Simulation summary

Crystal  Functional  Remark  Mean number of N neighbors of a Si atom (within 2.2 Å)
amorphous Hf41Si11N48  r²SCAN  not checked against measurements; a learned potential made the glass; so fast a quench may leave fewer than a real film has  1.1